First-principles data

Our DFT code (PBE) with saddles run on 0.075% Zr-doped Cu with 200 nm grains and Σ5(310) GBs finished: E_a for metal self-diffusion in the solute-decorated GB = 1.35 eV, intragranular solute concentration = 0.018 at%, E_segr = -1.63 eV, log10 TTF (hours) = 6.40
PBE saddle and defect formation energies run on Al with 0.155% Y, 120 nm grains and Σ5(310) boundaries finished: E_a for metal self-diffusion in the solute-decorated GB = 1.05 eV
PBE run on Cu with 0.15% Zr, 100 nm grains and Σ5(310) boundaries finished: E_a for metal self-diffusion in the solute-decorated GB = 1.36 eV, E_segr = -1.80 eV
Our DFT code (PBE) with saddles run on Cu with 0.3% Sb, 40 nm grains and Σ5(310) boundaries finished: E_a for metal self-diffusion in the solute-decorated GB = 0.933 eV, intragranular solute concentration = 0.013 at%, E_segr = -0.923 eV, log10 TTF (hours) = 2.09
Our DFT code (PBE) with saddles run on Cu with 0.3% In, 40 nm grains and Σ5(310) boundaries finished: E_a for metal self-diffusion in the solute-decorated GB = 1.07 eV, intragranular solute concentration = 0.014 at%, E_segr = -0.846 eV, log10 TTF (hours) = 3.81
VASP (PBEsol) with Borisov's relation run on Cu with 0.072% B, 200 nm grains and Σ5(100) twist boundaries finished: E_a for metal self-diffusion in the solute-decorated GB = 1.56 eV, intragranular solute concentration = 0.036 at%, E_segr = -1.80 eV
PBE saddle and defect formation energies run on 0.3% Y-doped Al with 200 nm grains and Σ5(310) GBs finished: E_a for metal self-diffusion in the solute-decorated GB = 1.05 eV
Our DFT code (PBE) with saddles run on Cu with 0.15% Y, 100 nm grains and Σ5(310) boundaries finished: E_a for metal self-diffusion in the solute-decorated GB = 1.07 eV, intragranular solute concentration = 0.035 at%, E_segr = -2.04 eV, log10 TTF (hours) = 4.27
VASP (PBEsol) with Borisov's relation run on 0.4% Nb-doped Cu with 30 nm grains and Σ5(310) GBs finished: E_a for metal self-diffusion in the solute-decorated GB = 1.36 eV, intragranular solute concentration = 0.024 at%, E_segr = -1.38 eV, log10 TTF (hours) = 5.15
Our DFT code (PBE) with saddles run on Cu–Hf alloy (Hf content: 0.15%, crystallite size: 60 nm, grain boundary type: Σ5(100) twist) finished: E_a for metal self-diffusion in the solute-decorated GB = 1.29 eV, intragranular solute concentration = 0.029 at%, E_segr = -0.793 eV, log10 TTF (hours) = 2.99
PBE run on Cu with 0.09% Ta, 200 nm grains and Σ5(100) twist boundaries finished: E_a for metal self-diffusion in the solute-decorated GB = 1.18 eV, E_segr = -0.638 eV